crystal & symmetry & functional & static birefringence Δn (HSE06, IPA) & independent-particle refractive index n(λ → ∞) from the HSE06 band structure \\
\hline
tetragonal GdBiV2O8 & I-4m2, No. 119 & HSE06 with independent particles, at long wavelengths & 0.192 & 2.10 \\
rhombohedral Li3BiS3 & R-3, No. 148 & HSE06 with independent particles, at long wavelengths & 0.035 & 2.48 \\
Tl2PdF5 & P4/mmm & HSE06 with independent particles, at long wavelengths & 0.254 & 1.87 \\
cubic Rb2KMoCl6 & Fm-3m, No. 225 & HSE06 with independent particles, at long wavelengths & 0.001 & 1.65 \\
GaAsO4 & C2221 & HSE06 with independent particles, at long wavelengths & 0.033 & 1.62 \\
CaIn2P2 & P63/mmc & HSE06 with independent particles, at long wavelengths & 0.141 & 3.04 \\